Simulation summary

Formula & Symmetry & Case & Functional & Remark & Result & experiment \\
\hline
B1 strontium monotelluride & - & (001)-plane biaxial strain: +3% & DFT-PBE & - & V/N 40 Å³/atom & - \\
Al$_5$BN$_6$ & R3, #146 & (0001) biaxial strain, ε$_∥$ = +1%, ε$_⊥$ = 0 & PET-OMAD-S (machine-learned potential) & - & ΔE vs. the undeformed cell 3.316 meV/atom; ⟨σ$_∥$⟩ (tension positive) 5.333 GPa & - \\
W$_2$S$_3$Se & Pmm2, #25 & - & PBE+D3(BJ) & - & longest Se bond length in the first coordination shell 2.529 Å & - \\
TaVSe$_5$ & Pm, #6 & under an applied pressure of 2 GPa & DFT-PBE & - & crystallographic density D$_x$ 6.177 g/cm^3; ⟨d$_{NN}$⟩ 2.432 Å; shortest V–X distance (X in the first shell) 2.360 Å; longest V bond length in the first coordination shell 2.879 Å; ΔV/V$_0$ -10.61 % & - \\
InGaP$_2$ & P3m1, #156 & - & DFT-HSE06 & - & calculated energy band gap 1.3 eV & InGaP2 (phase not stated): band gap = 1.83 eV (p-type) \\
MnFeGe & P6$_3$/mmc, #194 & shear strain of +6.75% between the [1$\bar{1}$00] and [0001] directions & DFT-PBEsol & - & magnetic moment per atom 0.9 μ_B/atom & - \\
KSrNb$_2$O$_6$ & P4/mmm, #123 & - & MACE-MPA-0 (machine-learned potential) & - & wavenumber of the lowest-lying optical phonon at the Brillouin zone centre (negative if imaginary) 68.53 1/cm & - \\
SiGe & Imm2, #44 & - & DFT-r2SCAN & - & calculated energy band gap 0.7 eV & Si0.5Ge0.5 (alloy, amorphous): optical gap = 1.45 eV (film, hydrogenated a-Si,Ge:H, about 50 at.% Ge, glow discharge, Tauc plot) \\
Na$_2$ZnSnO$_4$ & P1, #1 & - & DFT-PBEsol & - & E$_f$ -1.7 eV per atom & - \\
Hf$_2$TiGeO$_8$ & Cm, #8 & (001)-plane biaxial strain: +0.5% & DFT-r2SCAN & - & lattice parameter a 12.60 Å; lattice constant b 3.867 Å; unit-cell parameter c 6.706 Å; crystallographic density D$_x$ 6.437 g/cm^3; ⟨d$_{NN}$⟩ 1.899 Å; shortest O–X distance (X in the first shell) 1.743 Å & - \\
ZnSnO$_3$ (zinc tin trioxide) & C2/m, #12 & - & DFT-PBEsol & without LO-TO splitting & highest-frequency Γ mode without LO–TO splitting 664 1/cm & - \\
TiReS$_2$Se$_2$ & P$\bar{6}$m2, #187 & - & DFT (LDA) & - & electronic density of states near the Fermi level (within about 0.2 eV) 0.883 states/eV per atom; DOS spin polarization near E$_F$ 5.89 %; max. atomic spin moment m$_s$ 0.129 Bohr magnetons & - \\